Simulation summary

α-cristobalite SiO2 (P41212) / LAK (remark: doubtful: it includes the strain energy of another functional's geometry) / energy relative to the I4/mmm structure: -19.65 meV/atom
hcp Cu / PW91 (remark: doubtful: it includes the strain energy of another functional's geometry) / energy relative to the I4/mmm structure: -30.14 meV/atom
Ta2O5 (Pmmn) / r2SCAN / energy relative to the I4/mmm structure: -163.6 meV/atom
VO2 (Fm-3m) / SevenNet-l3i5 (machine-learned potential) / energy relative to the I4/mmm structure: 132.4 meV/atom
Nb2O5 (Pmmn) / PBE (remark: doubtful: it includes the strain energy of another functional's geometry) / energy relative to the I4/mmm structure: -100.8 meV/atom
Sn2Na (Fmmm) / PW91 (remark: doubtful: it includes the strain energy of another functional's geometry) / energy relative to the I4/mmm structure: 8.56 meV/atom